Simulation summary

a-SiO2 surface at a coverage of 4.1 OH/nm², band of the symmetric Si-O stretch of OH bonded to Si (mixed with the Si-O stretch of OH bonded to Si; one mode per cell), supercell cross-section 1.5 nm² by r²SCAN+rVV10 (remark: one small patch, and a learned potential made the glass) → average bond length for the stretching mode 1.621 Å, Cartesian interatomic force constant along the bond 27.2 eV/Å², contrib. of named motion to band 58 %
splitting of surface-bound SiBr2N(CH3)2 into surface-bound N(CH3)2 and SiBr2 on the Si-terminated (210) face of HfSi (b shortest, a longest) by harmonic transition-state theory on optB88-vdW//rev-vdW-DF2 (remark: the same calculation in rev-vdW-DF2 missed its lab check on barriers; the barrier may be far too high, as the path may not begin at the reactant's lowest pose) → log10 of the reverse reaction rate per site in s⁻¹ at unit coverages and 300 °C -0.4
amorphous ternary oxide containing indium and zinc in a mole ratio of 5 to 1, O atom (bonded to 4 In; 3.55 Å from the defect) (the higher in coupling of 2 such) at interstitial H (charge -1; as H on metal; nearest metals In at 1.8 Å, Zn at 1.9 Å, In at 2.8 Å, Zn at 2.9 Å and In at 2.9 Å) by HSE06 on r²SCAN geometries (remark: such values missed their lab check; a learned potential made the glass; usually not the lowest form at this charge) → ¹⁷O quadrupolar coupling constant C_Q 3.29 MHz
chlorinated rutile TiO2(110), with 2.6 terminal Cl and 2.6 bridging Cl per nm², surface Ti atom (bonded to 5 O, and to O of the adsorbate; 2.5 Å below the adsorbate-free surface's top heavy atom) beside intact adsorbed EtOH, coverage 0.87 per nm² by r²SCAN ΔSCF on r²SCAN+rVV10 geometries (remark: its lab check passed, but had no case like this; the substrate's Ti line converged slowly; less sure for a transition metal in a compound) → Ti 2p3/2 CLS in the initial-state approximation, relative to the substrate peak 0.07 eV
heterostructure of SiO2 on 4H-SiC with (11-20) substrate orientation, Si atom (bonded to 3 C at 1.80 to 1.81 Å; 1.9 Å from the defect's centre; 1.0 Å into the 4H-SiC from the interface) at an O vacancy (charge +2; 0.6 Å into the amorphous SiO2 from the interface) in a stack by HSE (remark: one small model of the interface) → IAO atomic charge of silicon in the electronic ground state 1.17 e
diffusion of the interstitial H along the Σ3 (112)[1-10] symmetric tilt grain boundary in L12 Al3Sc by r²SCAN (remark: not checked against measurements) → E_seg relative to the same defect in bulk Al3Sc (negative = bound) -0.74 eV
a shorted capacitor of polar (Pca21) Hf0.5Zr0.5O2 (111) between Rh(111) electrodes, 6 cation planes thick, ordered alloy, fcc Rh strained to fit the film, abrupt single-domain model, polarization counted from cubic fluorite, with 1/2 O removed for each outermost cation at its top interface, polarized away from the top interface by r²SCAN+rVV10 (remark: the same calculation in HSE06 missed its lab check) → n-type Schottky barrier with polarisation pointing away from the interface 1.79 eV, electron barrier Φe at the interface with positive bound polarization charge 2.15 eV, hole barrier Φh at the interface with negative bound polarization charge 2.78 eV, p-type Schottky barrier with polarisation pointing towards the interface 2.43 eV
amorphous indium gallium zinc oxide with an atomic ratio of In:Ga:Zn = 3:2:1, O atom (bonded to 3 In and 1 Ga; 2.95 Å from the defect) at an O vacancy holding two H (charge 0; as two H on metals; the missing O was bonded to 2 In and 1 Ga; nearest metals Ga at 2.0 Å, In at 2.0 Å, In at 2.2 Å, Ga at 3.2 Å and Ga at 3.4 Å) by r²SCAN (remark: such values missed their lab check; a learned potential made the glass) → ¹⁷O quadrupolar coupling constant C_Q 3.42 MHz, η (EFG) 0.42
(30-31)[1-210] STGB in hcp Ti by PBEsol + Landauer transport (remark: the same calculation in r2SCAN missed its lab check; its magnetic state is unsure) → spin-up RA product 4.88 fΩ m², specific resistance for spin-down electrons 4.88 fΩ m²
HF2⁻-mediated Ge–O bond cleavage in Ge(GeH3)3–OGeH3 in water, a cluster model of germanium's native oxide, 3 additional explicit H₂O, etchant at 1 mol L⁻¹, associative reaction path by PBE0-D3(BJ)/SMD//B3LYP-D4 (remark: this method missed its lab check; the change with temperature is unreliable) → lg(k/s⁻¹) per bond from Eyring theory at 80 °C and c(etchant) = 1 mol/L 0.8
gaseous Rh(dmae)2, name: bis(2-dimethylaminoethoxo)rhodium by binary-encounter-Bethe (BEB) theory on G0W0 levels//ωB97X-D3(BJ) (remark: not checked against measurements) → total ionisation cross section σ_ion for 8 eV electrons 0.394 Å², total ionisation cross section σ_ion for 10 eV electrons 1.84 Å², total ionisation cross section σ_ion for 12 eV electrons 3.90 Å², total ionisation cross section σ_ion for 15 eV electrons 8.01 Å², total ionisation cross section σ_ion for 20 eV electrons 16.5 Å², total ionisation cross section σ_ion for 30 eV electrons 28.7 Å²
3C-GaP, Ta_{Ga} defect, charge 0, spin 1, about Td symmetry, nucleus: Ga with 4 P at 2.36 Å, 7.72 Å from the atom with the most spin, mean of 12 alike by HSE (remark: the isotropic part lacks core polarization) → Fermi contact term for ⁶⁹Ga 3.06 MHz, b(⁶⁹Ga) (axial hf term, A∥ = a + 2b) 0.16 MHz
reaction of SiH2I2 with HBr to form SiHBrI2 and H2 in the gas phase by transition-state theory with Eckart tunneling on PW6B95-D3(BJ)//ωB97X-D3(BJ) (remark: the same calculation in ωB97M-V missed its lab check on rates) → decadic logarithm of the reaction rate constant in cm³ per molecule per second at 100 °C in the high-pressure limit -33.0, decadic logarithm of the reaction rate constant in cm³ per molecule per second at 200 °C in the high-pressure limit -28.8, decadic logarithm of the reaction rate constant in cm³ per molecule per second at 300 °C in the high-pressure limit -26.0, decadic logarithm of the reaction rate constant in cm³ per molecule per second at 400 °C in the high-pressure limit -23.9
molybdenum carbide Mo2C (Pbcn), Ga dissolved, chemical potentials bounded by the elemental phases or spontaneous vacancy formation, competing compounds not considered by RPBE on r²SCAN geometries (remark: the same calculation in r2SCAN missed its lab check) → equilibrium Ea for Mo-vacancy-assisted diffusion from the ground-state site, Mo-rich 4.91 eV, equilibrium Ea for Mo-vacancy-assisted diffusion from the ground-state site, C-rich 4.63 eV
A-type La2O3, Ni_{La} defect, charge -1, spin 1, about C3v symmetry, nucleus: La with 7 O at 2.33 to 2.80 Å, 3.32 Å from the atom with the most spin, mean of 3 alike by r²SCAN on HSE06 geometries → Voronoi spin population of the atom -0.001 electrons
aqueous equilibrium [Co(C2H4NO2)2(H2O)2] + C2H4NO2⁻ ⇌ [Co(C2H4NO2)3]⁻ + 2 H2O, ligand, in any protonation state: glycinate by r²SCAN-D4/SMD//B3LYP-D4 with no outer waters (remark: the same calculation in ωB97M-V/SMD missed its lab check; the method's mean absolute error on like measurements is 10.1 log units) → lg K for complex formation at 25 °C 9.5
non-crystalline HfO2 layer over a non-crystalline SiO2 underlayer, added O atom (bonded to 4 Hf at 2.13 to 2.39 Å; 1.7 Å into the amorphous HfO2 from the interface) at interstitial O (charge +2; 1.8 Å into the amorphous HfO2 from the interface) in a stack by PBEsol ΔSCF on HSE06 geometries (remark: atoms' shifts narrowly missed their lab check; one small model of the interface; includes a wider rearrangement of the stack; atoms move off their sites) → O 1s BE shift (reference: mean peak position inside the amorphous HfO2, defect absent) 0.76 eV, ΔE_init(O 1s) relative to the mean binding energy inside defect-free a-HfO2 0.78 eV, O 1s final-state shift, referenced to the mean peak position in the interior of the pristine amorphous HfO2 -0.02 eV
glassy InGaZnO4, O atom (neighbours Ga at 1.85 Å (which has 4 O), Ga at 1.98 Å (5 O), In at 2.25 Å (5 O); 2.39 Å from the defect) at an O vacancy (charge +2; the missing O was bonded to 2 Ga and 1 Zn; nearest metals Zn at 2.1 Å, Ga at 2.4 Å, Zn at 2.9 Å, Ga at 2.9 Å and In at 3.1 Å), smeared by 1 eV, energy axis anchored to the peak position measured for ZnO by r²SCAN with half a core hole (remark: not checked against measurements; a learned potential made the glass) → O K-edge XAS peak cross-section (1st of 3 peaks) 1.04 Mb, X-ray absorption cross-section σ at the 2nd of 3 O K-edge peaks 0.97 Mb, O K-edge absorption cross section at the 3rd of 3 peaks 0.59 Mb
amorphous ternary oxide containing gallium and zinc in a mole ratio of 1 to 5, Zn atom (bonded to 4 O; to 3 O without the defect; 2.50 Å from the defect) at interstitial H (charge -1; as a hydroxyl; nearest metals Zn at 2.5 Å, Zn at 2.5 Å, Zn at 2.6 Å, Zn at 2.6 Å and Zn at 2.9 Å) by HSE06 on r²SCAN geometries (remark: such values missed their lab check; a learned potential made the glass; it may ionize in a larger cell; metals trap two of the electrons, and in HSE06 such forms are almost never as stable as charge +1; includes a lasting rearrangement of the glass) → ⁶⁷Zn quadrupole coupling C_Q (eQV_zz/h) 19.7 MHz
Si0.5Ge0.5(100) p(2×2), clean, with buckled (asymmetric) dimers, etch step SOCl2(g) → Cl (on 1 Si) + SOCl (on 1 Ge) (SOCl2 breaking its S-Cl bond), supercell cross-section 1.22 nm² by rev-vdW-DF2//r²SCAN+rVV10 (remark: not checked against measurements; one random arrangement of the alloy) → E_ads of the reactant (negative if bound) -1.00 eV, ΔE (separated reactants → product) -2.80 eV
Ir(111) (clean surface), Cl atom (bonded to W, and to Ir of the surface; one of 4 alike) of intact adsorbed WCl6, adsorbate coverage of 0.98 per nm² by PBEsol ΔSCF on r²SCAN+rVV10 geometries (remark: not checked against measurements; at best metastable, as a reacted form is lower) → Cl 2p3/2 binding energy shift relative to Cl bonded to W in gas-phase WCl6 (work function of the adsorbate-free surface added) -1.74 eV
HfZrO4 (Pc), Cr on Hf's site, polar orthorhombic phase, Hf and Zr in alternate (001) planes, charge -1, spin 3/2, about C1 symmetry, nucleus: O with 1 Cr at 2.10 Å, 2 Zr at 2.13 to 2.30 Å and 1 Hf at 2.24 Å, 2.1 Å from the atom with the most spin by HSE (remark: the sign means little, as η is near 1) → ¹⁷O nuclear quadrupole coupling e²Qq/h 1.18 MHz, quadrupole asymmetry parameter 0.98
Ta (P42/mnm), Pd migration by the interstitial mechanism by r²SCAN (remark: not checked against measurements; activation energies built on it missed their lab check) → activation energy for migration in three dimensions 1.23 eV
amorphous ternary oxide containing indium and gallium in a mole ratio of 1 to 2, Ga atom (bonded to 5 O; 3.60 Å from the defect) at an O vacancy (charge +2; the missing O was bonded to 2 In and 1 Ga; nearest metals In at 1.6 Å, Ga at 2.6 Å, In at 2.6 Å, Ga at 3.1 Å and Ga at 3.6 Å) by r²SCAN (remark: not checked against measurements; a learned potential made the glass; includes a lasting rearrangement of the glass; without the cell's charged background, about 0.2 eV higher per unit of positive charge; with the core hole its sign may differ) → Ga 1s XPS binding energy shift (initial-state approximation) referenced to the mean of all Ga sites in the defect-free film 0.42 eV, initial-state Ga 1s core-level binding energy shift relative to the same atom in the defect-free structure 0.31 eV